First-principles data

| compound | space group | functional | calculated direct gap E_g^dir [eV] |
|---|---|---|---|
| MgSnP2 | Pna2_1 | HSE06 | 2.18 |